With r2SCAN ΔSCF on r2SCAN+rVV10 geometries, we obtain for a C atom (in C3H9Si; bonded to 3 H and Si; one of 3 alike) of the adsorbed product of the step O-H* + SiMe3(NMe2) → O-SiMe3* + HNMe2 on non-crystalline HfO<sub>2</sub> carrying 6.7 OH per nm² of surface (coverage = 0.84/nm2) (remark: not checked against measurements; one small patch, and a learned potential made the glass; the product may have lower forms) a core-level C 1s binding-energy shift (relative to C bonded to 3 H and Si in gaseous SiMe3(NMe2)) of -1.19 eV, an initial-state part of the C 1s shift (relative to C bonded to 3 H and Si in gaseous SiMe3(NMe2)) of -0.13 eV and a final-state (screening) part of the C 1s shift (relative to C bonded to 3 H and Si in gaseous SiMe3(NMe2)) of -1.06 eV.
Calculations on antipolar orthorhombic (Pbca) HfO2 with Sr on 3.12% of the cation sites and compensating vacancies on 1.56% of the O sites (clamped to the polar phase's (001) plane at -3% biaxial strain, in its own lowest orientation, one quasi-random Hf31SrO63 cell) with HSE06 on r2SCAN+rVV10 geometries (remark: not checked against measurements) yield a calculated band gap (counting any defect levels) of 5.9 eV.
Calculations on a surface N atom (bonded to 5 Ti, and to W of the adsorbate; level with the adsorbate-free surface's top heavy atom) beside intact adsorbed WF6 on clean TiN(100) surface (coverage = 0.86/nm2) with r2SCAN ΔSCF on r2SCAN+rVV10 geometries (remark: its lab check passed, but had no case like this) yield a core-level N 1s binding energy (from the Fermi level, calibrated to one measured line) of 397.49 eV, a core-level N 1s binding-energy shift (relative to the substrate's own line) of 0.27 eV, an initial-state part of the N 1s shift (relative to the substrate's own line) of 0.25 eV and a final-state (screening) part of the N 1s shift (relative to the substrate's own line) of 0.02 eV.
Calculations on bis(ethylcyclopentadienyl)ruthenium adsorbed on a full inhibitor layer of acetylacetone (enol) (bound by Hacac → C5H7O2* + ½ H2; 2.7 per nm²) on clean Cu(111) (1.48 nm² periodic slab model) with transition-state theory on optB88-vdW//r2SCAN+rVV10 (remark: not checked against measurements; with estimated vibrations) yield a Arrhenius activation energy of molecular desorption (250 °C) of 0.78 eV, a log10 of the rate constant of molecular desorption in s⁻¹ (150 °C) of 8.9, a log10 of the rate constant of molecular desorption in s⁻¹ (250 °C) of 10.7 and a log10 of the rate constant of molecular desorption in s⁻¹ (350 °C) of 11.9.
With transition-state theory on rev-vdW-DF2//r2SCAN+rVV10, we obtain for tricarbonyl(trimethylenemethane)ruthenium adsorbed on a full inhibitor layer of trimethoxy(propyl)silane (bound by Si(nPr)(OMe)3 → SiC5H13O2* + CH3O*; 1.3 per nm²), less one molecule per cell, on bare C54-TiSi<sub>2</sub>(001) slab (10 Pa gas pressure, 1.57 nm² cell) (remark: not checked against measurements; the slab has a lower form; with estimated vibrations) a log10 of the equilibrium fractional coverage by the intact molecule, ignoring reactions (250 °C) of 0.0.
Calculations on randomly distributed H_N substitutional defects in HfN (Fm-3m) (2.9 defects per 100 lattice sites, i.e. 6% of the N sublattice) with PBEsol yield a shortest distance from H to the nearest H of 3.20 Å, a shortest distance from H to the nearest N of 3.14 Å, a shortest distance from H to the nearest Hf of 2.19 Å, a shortest distance from N to the nearest N of 3.13 Å, a shortest distance from N to the nearest Hf of 2.19 Å and a shortest distance from Hf to the nearest Hf of 3.12 Å.
Calculations on one As dopant at a first-layer Mo lattice site of the Mo(110) slab with RPBE on rescaled rev-vdW-DF2 geometries (remark: the same calculation in rev-vdW-DF2 missed its lab check on pure metals) yield a substitution energy (As taken from gaseous AsH3 minus 3/2 H2, Mo returned to solid Mo) of -2.01 eV and a segregation energy (from the like site 4.4 Å deep, negative if this site is favored) of -2.12 eV.
Calculations on the band of the antisymmetric C-H stretch of CH3 bonded to Si (6 modes per cell) at the reacting site after the step O-H* + SiMe3Cl → O-SiMe3* + HCl on hydroxylated α-Al2O3(0001), with 15.3 bridging OH per nm² (1.4 nm² cell) with r2SCAN+rVV10 (remark: not checked against measurements; the product may have lower forms) yield an infrared intensity (per cell, field normal to the surface) of 28 km/mol.
Calculations on Si-terminated NiSi<sub>2</sub>(111) with an adlayer of CH<sub>2</sub>CHCH<sub>2</sub> (periodic surface cell of 1.15 square nanometres) with rev-vdW-DF2 (remark: not checked against measurements; the surface itself rearranges; a forced packing, past saturation) yield a mean formation energy per adsorbate (8.7 per nm², against CH4(g) and H2(g)) of 3.30 eV and a mean formation energy per adsorbate (9.5 per nm², against CH4(g) and H2(g)) of 3.73 eV.
With HSE06, we obtain for aluminum-substituted HfO<sub>2</sub> in the ferroelectric o-phase (Pca21) with a cation doping level of 12.5%, a compensating vacancy concentration of 3.12% of O sites and sequential dopant filling of adjacent (001) cation layers (unstrained Hf<sub>28</sub>Al<sub>4</sub>O<sub>62</sub> supercell) (remark: not checked against measurements) a mean optical permittivity of 4.21.
With ωB97M-V/SMD//B3LYP-D4 with no outer waters, we obtain for [PbF<sub>2</sub>(OH)]- (solvent: water) (S = 0 state in trigonal-pyramidal geometry) an intrinsic atomic orbital charge on Pb of 1.24 e, a mean intrinsic atomic orbital charge per F ligand of -0.77 e, an intrinsic atomic orbital charge on the hydroxide ligand of -0.69 e and an intrinsic atomic orbital charge on the most positive H of 0.362 e.
With rev-vdW-DF2, we obtain for H transfer from adsorbed HCN to the Ni/Si-terminated NiSi(010) surface (unit cell with b < a < c) to give CN* and H* (remark: this method missed its lab check; the surface itself rearranges) an activation barrier from the adsorbed reactant of 1.20 eV and an energy of the transition state relative to the gas-phase reactant of -0.58 eV.
Calculations on an O atom (bonded to 3 Ga; 3.94 Å from the defect) at interstitial H (charge +1; as a hydroxyl; nearest metals Ga at 2.4 Å, Ga at 2.5 Å, In at 2.5 Å, Ga at 2.8 Å and Ga at 2.9 Å) in a-In-Ga-O (cation ratio In:Ga = 1:5) with r2SCAN (remark: such values missed their lab check; a learned potential made the glass) yield a quadrupole coupling C_Q of ¹⁷O of 6.16 MHz and a field-gradient asymmetry η of 0.65.
Calculations on HF<sub>2</sub>⁻-induced rupture of the Si–Si bond in the model SiGe cluster SiH<sub>2</sub>(OH)-Si(GeH<sub>3</sub>)<sub>3</sub> in water (3 additional explicit water molecules, 1 M etchant, associative mechanism) with PBE0-D3(BJ)/SMD//B3LYP-D4 (remark: this method missed its lab check; the change with temperature is unreliable) yield a log10 of the Eyring rate per bond in s⁻¹ (80 °C, 1 mol/L of etchant) of 2.3.
Calculations on a selenium dopant on a silicon site (Se<sub>Si</sub>) in zincblende SiGe (alloy with ordered site occupancy, spin-only moment 0 μ_B at charge state +2, 1 μ_B at charge state +1) with r2SCAN + one-dimensional multiphonon theory with HSE06 coupling (remark: other routes probably dominate; such values missed their lab check badly, and real capture can be far faster) yield a direct multiphonon capture cross-section at 300 K (hole capture at charge +1) of 1.9e-23 cm².
Calculations on the gas-phase reaction Hf(CH3O)3Cp + Si(OH)(CH3)(OSiH3)2 → Hf(OSi(CH3)(OSiH3)2)(CH3O)2Cp + CH3OH (second reactant: a molecular model of a silanol beside a methyl; surface modeled: a low-k organosilicate) with ωB97M-V//ωB97X-D3(BJ) (remark: not checked against measurements) yield a reaction enthalpy at 298 K of -39.2 kJ/mol, a Gibbs energy of reaction at 100 °C and 1 bar of -16.4 kJ/mol, a Gibbs energy of reaction at 200 °C and 1 bar of -10.6 kJ/mol, a Gibbs energy of reaction at 300 °C and 1 bar of -4.8 kJ/mol and a Gibbs energy of reaction at 400 °C and 1 bar of 1.0 kJ/mol.
Calculations on the [W(OH)2(H2O)4]2+ cation in aqueous media (octahedral, triplet) with B3LYP-D4/C-PCM with no outer waters yield a highest harmonic wavenumber of 3797 cm-1.
With r2SCAN+rVV10, we obtain for the reaction Si-C + H2S → Si-SH + H-C of one molecule with one Si-C bond in non-crystalline SiCN hydrogenated to 39 at.% H (cell formula Si<sub>36</sub>N<sub>22</sub>C<sub>28</sub>H<sub>54</sub>) (at one 1.89 Å bond picked for a low transition state and for a low product, with the attacked Si bonded to 1 H, 1 N and 2 C, and the leaving C to 1 H and 3 Si at angles of 90°, 110° and 146° to the bond, with the molecule beside it, before it reacts) (remark: the glass is a bond-switching model) a Bader charge of the attacked Si of 2.83 e, a Bader charge of the leaving C of -2.10 e, a Bader charge of the molecule's S of 0.06 e and a Bader charge of the transferred H of -0.02 e.
Calculations on the bound vacancy–nitrogen pair in Zr (P6<sub>3</sub>/mmc) (nitrogen uptake from gaseous N<sub>2</sub> at a site bordered by 5 Zr, counting the cost of creating the vacancy) with RPBE on rescaled r2SCAN geometries (remark: not checked against measurements; a site further from the vacancy may bind it more) yield a solution energy (without zero-point energy) of -0.85 eV and a solution energy (with zero-point energy from r2SCAN) of -0.84 eV.
Calculations on single Zn atom on freestanding 1T-PtS<sub>2</sub> monolayer with two S vacancies at nearest sites on opposite faces with RPBE on r2SCAN+rVV10 geometries (remark: not checked against measurements; the empty opening is metastable) yield a barrier to pass through the sheet from its deepest site of 1.36 eV.
With harmonic transition-state theory on optB88-vdW//rev-vdW-DF2, we obtain for the reaction WO* → W* + O* on W(110) (remark: the same calculation in rev-vdW-DF2 missed its lab check on barriers) a log10 of the forward rate constant in s⁻¹ (200 °C) of 4.2, a log10 of the forward rate constant in s⁻¹ (300 °C) of 5.7, a log10 of the forward rate constant in s⁻¹ (400 °C) of 6.7 and a log10 of the backward rate constant in s⁻¹ (300 °C, per site at unit coverages) of 1.0.
With ωB97M-V/C-PCM//B3LYP-D4 with no outer waters and a literature proton hydration energy, we obtain for the acid dissociation [Pt(OH)<sub>2</sub>(H<sub>2</sub>O)<sub>4</sub>]²⁺ ⇌ [Pt(OH)<sub>3</sub>(H<sub>2</sub>O)<sub>3</sub>]⁺ + H⁺ in water (remark: the same calculation in ωB97M-V/SMD missed its lab check) a pKa at 25 °C of -15.3.
With LDA, we obtain for polar orthorhombic HfO<sub>2</sub> (space group 29) with a cation-site Ce fraction of 6.25% ((001) film, in-plane biaxial strain +1%, a single quasi-random Hf<sub>30</sub>Ce<sub>2</sub>O<sub>64</sub> configuration) (remark: not checked against measurements) a mean static permittivity (at fixed strain) of 23.3, a static permittivity normal to the film (at fixed strain) of 23.2, a mean optical permittivity of 5.34, a static permittivity along the long axis a (at fixed strain) of 20.8, a static permittivity along b (at fixed strain) of 25.9 and a static permittivity along the polar axis c (at fixed strain) of 23.2.
With PBEsol, we obtain for ZnO with the sodium chloride structure (stress-free, space group Fm-3m, pseudocubic axes a ≤ b ≤ c) (remark: the relaxation didn't fully converge) a lattice constant a of 4.267 Å, a lattice constant b of 4.267 Å, a lattice constant c of 4.267 Å and a volume per formula unit of 19.42 Å³.